When trigonal MgHgS2 (P3m1, no. 156) is calculated with LDA, the lowest zone-centre optic mode frequency (negative when imaginary) is 37.89 1/cm. We ran vdW-DF on Nb3Co4Ge4 (Immm) and found that its density of electronic states g(E) within roughly 0.4 eV on either side of the Fermi level is 0.720 states/eV per atom. When Co2BiO6 (P-31m) is calculated with optB86b-vdW+SOC, the total magnetic moment per atom is 0.2 μB/atom. We ran MGGAC on NaCrS2 (P-3m1) and found that its total magnetic moment per atom is 0.8 μB/atom. We ran HSE on trigonal CsPO2 (P3_121, no. 152) and found that its average volume per atom is 24 Å³ per atom. When Cd3PbSe4 (Pm-3m) (on the lattice of Cd3PbS4) is calculated with HSE, the calculated band gap is 0.0 eV. When monoclinic NiSi2P3 (Cm, no. 8) (Cm order) is calculated with AM05, the density of electronic states g(E) within roughly 0.4 eV on either side of the Fermi level is 0.305 states/eV per atom and the energy relative to the Imm2 ordering is 45.43 meV/atom. We ran GGA-PBEsol on trigonal HfMoSi2C4 (P3m1, no. 156) (on the lattice of TiMoSi2C4) and found that its density of electronic states g(E) within roughly 0.2 eV on either side of the Fermi level is 0.303 states/eV per atom. When tetragonal FeRh7 (I4/mmm, no. 139) is calculated with GGA-PBEsol, the average volume per atom is 13 Å³ per atom. When CuZr (Pm-3m) is calculated with LDA (remark: doubtful: it includes the strain energy of another functional's geometry), the formation energy is -0.1 eV per atom. We ran GGA-PBEsol on hexagonal Sc5Ga3 (P6_3/mcm, no. 193) (on the lattice of Sc5Pb3) and found that its density of electronic states g(E) within roughly 0.4 eV on either side of the Fermi level is 1.210 states/eV per atom. When tetragonal vanadium digermanide (VGe2) (I4/mmm, no. 139) is calculated with LDA, the elastic constant C13 is 78.43 GPa, the elastic constant C33 is 292.9 GPa, the elastic constant C44 is 157.0 GPa, the Poisson's ratio (Voigt–Reuss–Hill average) is 0.187, the longitudinal acoustic velocity (polycrystalline average) is 6.253 km/s and the shear sound speed (polycrystalline) is 3.879 km/s. We ran GGA-PBEsol on SrB2S4 (R-3) and found that its calculated Eg^dir is 2.752 eV. When Pb4Ga4GeS12 (P-421c) (+3.6% biaxial strain in the (001) plane, other dimensions held) is calculated with r²SCAN, the lowest zone-centre optic mode frequency (negative when imaginary) is 24.06 1/cm. When trigonal Sn2PtS3Se3 (P3m1, no. 156) (-1% uniaxial strain along [1-100]) is calculated with HSE06+D3, the average strain perpendicular to the loading direction is 0.333 %. When monoclinic LiMgSc8Au2Zn4 (P2/m, no. 10) is calculated with r²SCAN, the average volume per atom is 20 Å³ per atom. We ran GGA-PBEsol on hexagonal Mn3FeCoGe3 (P6_322, no. 182) and found that its unit cell dimension a is 6.944 Å, its cell length c is 4.810 Å, its ρ_calc is 8.225 g/cm3 and its average nearest-neighbour interatomic distance is 2.406 Å. When orthorhombic Nb2MoO8 (Cmm2, no. 35) (on the lattice of V2MoO8) is calculated with SCAN, the CBM effective mass is 0.76 m0. When trigonal InGa7Te2Se6 (P3m1, no. 156) is calculated with HSE06+D3, the average volume per atom is 27 Å³ per atom. When La2LiAuIn4 (Amm2) is calculated with r²SCAN, the density of electronic states g(E) within roughly 0.2 eV on either side of the Fermi level is 0.490 states/eV per atom. When tetragonal Sc2RuFeO6 (P4/mmm, no. 123) is calculated with optB86b-vdW+U+SOC, the density of electronic states g(E) within roughly 0.2 eV on either side of the Fermi level is 0.381 states/eV per atom, the highest spin magnetic moment among all atomic sites is 4.381 Bohr magnetons and the magnitude of the largest atomic orbital magnetic moment is 0.024 Bohr magnetons. We ran r²SCAN+rVV10 on monoclinic V2TeSe6 (C2/m, no. 12) and found that its average volume per atom is 23 Å³ per atom. We ran GGA-PBEsol on monoclinic LiFeBr2I2 (C2, no. 5) (-0.75% biaxial strain in the (001) plane) and found that its total magnetic moment per atom is 0.0 μB/atom. When hexagonal InTa3Bi5 (P6/mmm, no. 191) (on the lattice of InTi3Bi5) is calculated with rMS-RPBEl (remark: doubtful), the density of electronic states g(E) within roughly 0.2 eV on either side of the Fermi level is 0.524 states/eV per atom. When trigonal Pb2CdBr6 (P-31m, no. 162) is calculated with MS-B86bl, the calculated Eg^dir is 3.163 eV. When Hg2CaGe (Fm-3m) is calculated with HSE (remark: doubtful: the cell is unstable against strain in DFT), the elastic constant C11 is 48.72 GPa, the elastic constant C12 is 48.68 GPa and the elastic constant C44 is 13.30 GPa. We ran GGA-PBEsol on LuZr4In (Cmmm) and found that its ΘD (elastic) is 227.2 K. We ran GGA-PBEsol on hexagonal NaAuSe (P6_3/mmc, no. 194) (remark: doubtful) and found that its ρ_calc is 7.321 g/cm3 and its cell length c is 8.138 Å. When hexagonal PbCdSe2 (P6_3mc, no. 186) (-3% uniaxial strain along [11-20]) is calculated with GLLB-SC, the calculated band gap is 2.0 eV. We ran r²SCAN on monoclinic Cd2SnGeP2Bi2 (C2, no. 5) and found that its formation energy is 0.0 eV per atom. We ran vdW-DF2 on trigonal PdNi3Au3In5 (P3m1, no. 156) and found that its density of electronic states g(E) within roughly 0.4 eV on either side of the Fermi level is 0.488 states/eV per atom. We ran PET-OMat-S (machine-learned potential) on rhombohedral V9Nb4 (R-3m, no. 166) (remark: without LO-TO splitting) and found that its highest-frequency Γ mode without LO–TO splitting is 339 1/cm.